Calculated properties

ZnBe3Te4 (space group Pmn21, orthorhombic), (010) surface
functional: r2SCAN+rVV10
surface energy γ: 0.50 J/m^2

TaPt2 (space group Cmcm, orthorhombic), (001) surface
functional: r2SCAN
WF: 4.96 eV

KPbBiTeO6 (space group R-3, rhombohedral)
functional: r2SCAN
mass per unit volume: 6.61 g/cc
energy above the convex hull of competing phases: 23 meV atom⁻¹
cohesive energy: 3.89 eV/atom

CsTaN2 (space group I-42d, tetragonal), (301) surface
functional: r2SCAN
surface energy γ: 1.60 J/m^2

TiMoTc2 (space group Fm-3m, cubic)
functional: r2SCAN
total magnetic moment per atom: 0.00 μB per atom

Sc6Rh8Hg3 (space group P4/mmm, tetragonal), compare: mixture
functional: RPBE against the same mixture relaxed again
RPBE energy relative to the mixture of competing phases: 49 meV atom⁻¹

CaCdHf2O6 (space group R-3, rhombohedral), (0001) surface
functional: r2SCAN
surface energy γ: 0.78 J/m^2

MnFe2Ni (space group P4/mmm, tetragonal)
functional: r2SCAN
total magnetic moment per atom: 2.52 μB per atom

perovskite HoGaO3
functional: HSE06
remark: 4f levels left out
theoretical direct gap E_g^dir: 5.81 eV

Fe3Ni9Zn2P7 (space group P-6, hexagonal)
functional: r2SCAN
volume: 11.6 Å³ per atom

Li3IrH6 (space group Im-3m), (100) surface
functional: r2SCAN
ionisation energy: 5.60 eV

K3TbBr6 (space group P21/c)
functional: r2SCAN+rVV10
elongation of the equilibrium morphology: 1.06
flatness of the equilibrium crystal habit: 1.03
relative area of the most exposed facet family in the Wulff construction: 22 %
⟨γ⟩_Wulff: 0.26 J/m^2
formation energy ΔE_f for a 5 nm crystallite: -1.997 eV/atom
equilibrium crystal shape (ECS) sphericity Ψ: 0.95

Ba7Nb2O12 (space group R32, rhombohedral), (01-12) surface
functional: r2SCAN
remark: on (01−12), next to Ba and O
E_a(H2(g) dissociative adsorption, r2SCAN): 0.02 eV
r²SCAN barrier height ΔE‡ for dissociating adsorbed H2: 0.17 eV
transition-state (TS) energy for H2 splitting at the r2SCAN level: 0.02 eV
E_FS(H2 dissociation, adjacent fragments, r²SCAN): -0.16 eV

Sb2Po3 (space group R-3m)
functional: HSE06
theoretical bandgap energy: 0.00 eV

K7La5H2O10 (space group P-3m1, trigonal)
functional: HSE06
theoretical direct gap E_g^dir: 4.76 eV
theoretical E_g (with SOC): 4.72 eV

CeTh3C4 (space group P4/mmm, tetragonal), (111) surface
functional: r2SCAN+rVV10
surface energy γ: 1.22 J/m^2

SrCu9Si4 (space group I4/mcm, tetragonal)
functional: r2SCAN
total magnetic moment per atom: 0.00 μB per atom

NaGaSe2 (space group I-42d, tetragonal)
functional: r2SCAN
ΔE_f: -1.02 eV/atom

Cd2Be3Se4S (space group P1, triclinic)
functional: HSE06
theoretical bandgap energy: 3.25 eV

La6RuI10 (space group P-1)
functional: HSE06
theoretical direct gap E_g^dir: 0.51 eV

HgAlSiAs3 (space group C222, orthorhombic), (110) surface
functional: r2SCAN+rVV10
surface energy γ: 0.74 J/m^2

Fe(NO3)2 (iron dinitrate) (space group C2/c, monoclinic)
functional: r2SCAN+U+rVV10
ΔE_f: -0.62 eV/atom

WRu2Os (space group Pmmn)
functional: r2SCAN
ΔE_f: -0.04 eV/atom

Hf9C6Sb2 (space group C2/m, monoclinic)
functional: r2SCAN
total magnetic moment per atom: 0.09 μB per atom